First-principles data

clean NiSi(010) surface (indexed in Pnma with b as the shortest axis), Cl atom (bonded to Mo, and to Si of the surface; one of 2 alike) of intact adsorbed MoCl5, 0.89 nm⁻² coverage; r2SCAN+rVV10 (remark: the thin slab distorts; the surface is metastable, as it has a lower form; partly dissociated, with a bond stretched by over 18%; at best metastable, as a reacted form is lower); bond length Cl-Mo: 2.65 Å; bond length Cl-Si (to the surface): 2.21 Å; height above the adsorbate-free surface's top heavy atom: 2.0 Å
pristine Ru(0001), Cl atom (in Cl3MoO; bonded to Mo, and to Ru of the surface) of the adsorbed product of the step MoOCl4 → MoOCl3* + Cl*, 0.99 nm⁻² coverage; r2SCAN+rVV10 (remark: the product may have lower forms); bond length Cl-Mo: 2.37 Å; bond length Cl-Ru (to the surface): 2.43 Å; height above the adsorbate-free surface's top heavy atom: 2.5 Å
pristine Mo(110), Cl atom (in Cl4Mo; bonded to Mo, and to Mo of the surface; one of 2 alike) of the adsorbed product of the step MoCl5 → MoCl4* + Cl*, 0.89 nm⁻² coverage; r2SCAN+rVV10 (remark: the product may have lower forms); bond length Cl-Mo: 2.44 Å; bond length Cl-Mo (to the surface): 2.51 Å; height above the adsorbate-free surface's top heavy atom: 2.6 Å
(101)-oriented α-cristobalite SiO2 with a single-silanol surface concentration of 4.9 × 10¹⁴ cm⁻², Cl atom (in C3H7Cl3MoO; bonded to Mo; accepting an H bond from O; one of 3 alike) of the adsorbed product of the step O-MoCl4* + iPrOH → O-MoCl3(OiPr)* + HCl (earlier: MoCl5 binds at O-H and loses Cl as HCl), 0.61 nm⁻² coverage; r2SCAN+rVV10 (remark: the product may have lower forms); bond length Cl-Mo: 2.36 Å; hydrogen-bond length from H to its acceptor (accepted from O): 2.12 Å; height above the adsorbate-free surface's top heavy atom: 1.3 Å
GaAs(110) with coadsorbed OH and H, one on each first-layer Ga and As atom, respectively, Cl atom (in ClMoO2; bonded to Mo) of the adsorbed product of the step O-H* + MoO2Cl2 → O-MoO2Cl* + HCl, 0.74 nm⁻² coverage; r2SCAN+rVV10 (remark: the surface is metastable, as it has a lower form; the product may have lower forms); bond length Cl-Mo: 2.26 Å; height above the adsorbate-free surface's top heavy atom: 3.3 Å
bare W(110), Cl atom (bonded to Mo, and to 3 W of the surface; one of 2 alike) of intact adsorbed MoCl5, coverage 0.88 per nm²; r2SCAN+rVV10 (remark: may be in another magnetic state; at best metastable, as a reacted form is lower); bond length Cl-Mo: 2.58 Å; shortest bond length Cl-W (to the surface): 2.52 Å; longest bond length Cl-W (to the surface): 2.83 Å; height above the adsorbate-free surface's top heavy atom: 2.1 Å
pristine Co(0001), Cl atom (in Cl4Mo; bonded to Mo, and to Co of the surface; one of 2 alike) of reacted MoCl5 (split into Cl4Mo (on Co) and Cl (on Co)), 1.19 nm⁻² coverage; r2SCAN+rVV10 (remark: other products may be lower); bond length Cl-Mo: 2.41 Å; bond length Cl-Co (to the surface): 2.38 Å; height above the adsorbate-free surface's top heavy atom: 2.5 Å
hydroxyl-covered (0001) face of alpha-Al2O3 bearing 15.3 bridged OH groups per square nanometre, Cl atom (bonded to Mo; accepting an H bond from O) of intact adsorbed MoOCl4, 0.73 nm⁻² coverage; r2SCAN+rVV10 (remark: a bond of the surface opens); bond length Cl-Mo: 2.46 Å; hydrogen-bond length from H to its acceptor (accepted from O): 2.13 Å; height above the adsorbate-free surface's top heavy atom: 2.8 Å
a-HfO2 with OH coverage of 6.7 nm⁻², Cl atom (in ClMoO2; bonded to Mo; accepting an H bond from O) of the adsorbed product of the step O-H* + MoO2Cl2 → O-MoO2Cl* + HCl, 0.84 nm⁻² coverage; r2SCAN+rVV10 (remark: one small patch, and a learned potential made the glass; the product may have lower forms); bond length Cl-Mo: 2.45 Å; hydrogen-bond length from H to its acceptor (accepted from O): 2.28 Å; height above the adsorbate-free surface's top heavy atom: 0.5 Å
(0001) surface of β-Si3N4 with NH2 and NH coverages of 6.0 and 6.0 nm⁻², Cl atom (in Cl3H3MoN2; bonded to Mo; one of 3 alike) of the adsorbed product of the step N-MoCl4* + N2H4 → N-MoCl3(NHNH2)* + HCl (earlier: MoCl5 binds at N-H and loses Cl as HCl), 0.67 nm⁻² coverage; r2SCAN+rVV10 (remark: the product may have lower forms); bond length Cl-Mo: 2.37 Å; height above the adsorbate-free surface's top heavy atom: 2.3 Å
bare Al(111), Cl atom (in Cl3Mo; bonded to Mo, and to Al of the surface; one of 3 alike) of the adsorbed product of the step MoCl4* → MoCl3* + Cl* (earlier: MoCl5 dissociates at its bond to Cl), coverage 0.91 per nm²; r2SCAN+rVV10 (remark: the product may have lower forms); bond length Cl-Mo: 2.70 Å; bond length Cl-Al (to the surface): 2.20 Å; height above the adsorbate-free surface's top heavy atom: 3.2 Å
dimerized Si(100) (2×1) fully covered by NH2/H pairs, one per dimer, with the NH2 groups in line along one side of the row, Cl atom (bonded to Mo; one of 2 alike) of intact adsorbed MoO2Cl2, 0.85 nm⁻² coverage; r2SCAN+rVV10 (remark: at best metastable, as a reacted form is lower); bond length Cl-Mo: 2.42 Å; height above the adsorbate-free surface's top heavy atom: 1.5 Å
bare (110) face of NiAl, Cl atom (bonded to Mo) of intact adsorbed MoCl5, 1.08 nm⁻² coverage; r2SCAN+rVV10 (remark: may be in another magnetic state); bond length Cl-Mo: 2.34 Å; height above the adsorbate-free surface's top heavy atom: 4.7 Å
amorphous InGaZnO4 with 6.9 OH per nm², Cl atom (bonded to Mo) of intact adsorbed MoO2Cl2, coverage 0.86 per nm²; r2SCAN+rVV10 (remark: one small patch, and a learned potential made the glass; the surface is metastable, as it has a lower form; partly dissociated, with a bond stretched by over 18%; at best metastable, as a reacted form is lower; a bond of the surface opens); bond length Cl-Mo: 2.36 Å; height above the adsorbate-free surface's top heavy atom: 2.1 Å
bare Cu(111), Cl atom (in Cl2Mo; bonded to Mo, and to Cu of the surface; one of 2 alike) of the adsorbed product of the step MoCl3* → MoCl2* + Cl* (earlier: MoCl5 dissociates at its bond to Cl, then the fragment gives Cl to the face), coverage 1.14 per nm²; r2SCAN+rVV10 (remark: the product may have lower forms); bond length Cl-Mo: 2.36 Å; bond length Cl-Cu (to the surface): 2.48 Å; height above the adsorbate-free surface's top heavy atom: 2.6 Å